Calculated properties

Formula & Symmetry & Case & Method & Remark & E$_{vac}$ − E$_F$ [eV] & observed \\
\hline
Ge1 Ni2 Si1 & Pmm2 & (110) slab, slab thickness = 9.0 Å & GGA-PBEsol & - & 4.75 & - \\
Co1 Cu1 Pt1 & P3m1 & (11$\bar{2}$0) slab, slab thickness = 6.6 Å & r²SCAN & - & 4.69 & - \\
tetragonal CrB & I4$_1$/amd & (110) slab, slab thickness = 6.1 Å & r2SCAN+rVV10 & doubtful & 5.12 & CrB (Cmcm): work function 3.03 eV (298 K) \\
Pt3PdBi8 & R-3 & (0001) surface, 3.9 Å film & GGA-PBE & - & 3.94 & - \\
CrTaO4 & Cmmm & (100) surface, 9.7 Å film & GGA-PBEsol & - & 4.80 & - \\
W & - & thin (110)-oriented layer, thickness ≈ 11 Å, Ti substituted for the outermost W & RPBE & - & 4.29 & - \\
B2 Zr1 & - & thin (11$\bar{2}$0)-oriented layer, thickness ≈ 9 Å, Nb substituted for the outermost Zr & LDA & - & 5.05 & - \\
Al3 Cu2 & - & thin (010)-oriented layer, film thickness ~9 Å, {331}-oriented with respect to the parent cubic axes, Mg in place of the outermost Al & GGA-PBEsol & - & 3.69 & - \\
NaBi & - & (110) film, about 12 Å thick ({100} on the underlying cubic axes), with Cd for the outermost Na & GGA-PBEsol & - & 4.42 & - \\
Ni2 Pt1 & - & thin (001)-oriented layer, film thickness ~12 Å, {110}-oriented with respect to the parent cubic axes, Pd in place of the outermost Ni & GGA-PBEsol & - & 4.98 & - \\
MnP & Pnma & (100) surface, 10.3 Å film & RPBE & - & 4.69 & - \\
Al2 Rh1 Ru1 & P4/mmm & (110) slab, slab thickness = 10.5 Å & GGA-PBE & - & 4.82 & - \\
marcasite-type CoTe$_2$ & - & (010) slab, slab thickness = 9.4 Å & GGA-PBEsol & - & 4.81 & - \\
trigonal BaSi$_2$ & - & (11$\bar{2}$0) slab, slab thickness = 6.1 Å & r²SCAN & - & 3.27 & - \\
Co1 Ge1 Ni1 Si1 & Pmm2 & (110) slab, slab thickness = 6.7 Å & LDA & - & 4.82 & - \\
InN & - & (110) film, about 8 Å thick & PBE+D3(BJ) & - & 4.43 & - \\